First-principles data

Compound; Space group; Method; Calculated absorption edge offset above Eg [eV]; Direct absorption onset at α = 10 μm⁻¹ [eV]; 589 nm absorption coefficient due to k-conserving transitions [per μm]; Theoretical maximum power conversion efficiency of a 0.5 μm thick solar cell from direct absorption [%]
orthorhombic Cs1 Ir1 K2 O2; Pnnm; r2SCAN+rVV10 shifted to the HSE06 gap; 0.00; 3.32; 0.00; 8.4
monoclinic Ca2 Na2 O6 Re1; C2/m; r2SCAN shifted to the HSE06 gap; 0.24; 1.84; 0.26; 14.0
triclinic O12 Y1 Zr5; P1; r2SCAN shifted to the HSE06 gap; 0.05; 2.33; 0.00; 16.9
Ba2CeBe2As4; C2/m; r2SCAN+rVV10 shifted to the HSE06 gap; 0.45; 1.54; 26; 19.7
orthorhombic Ag1 Cl8 Na4 V1; Cmmm; r2SCAN+U+rVV10 shifted to the HSE06 gap; 0.04; 2.35; 0.00; 10.7
tetragonal Li2 O7 Ru2 Sr1; I4/mmm; r2SCAN shifted to the HSE06 gap; 0.36; 2.62; 0.84; 16.7
BaPaTaS6; P-31c; r2SCAN+rVV10 shifted to the HSE06 gap; 0.07; 2.82; 0.00; 11.7
tetragonal As1 Mn1 Rb1; P4/nmm; r2SCAN+rVV10 shifted to the HSE06 gap; 0.07; 2.37; 3.7; 25.9
orthorhombic P3 Tc1; Pnma; r2SCAN shifted to the HSE06 gap; 0.03; 1.78; 16; 29.5
monoclinic Ca1 Cu1 Sc1 Te3; P21/m; r2SCAN+rVV10 shifted to the HSE06 gap; 0.58; 2.21; 5.4; 17.9
monoclinic C11H10N2O3; P21/m; r2SCAN+rVV10 shifted to the HSE06 gap; 0.62; 3.39; 0.00; 2.2
K4Na2SbAs; P-6m2; r2SCAN+rVV10 shifted to the HSE06 gap; 0.24; 2.07; 12; 22.1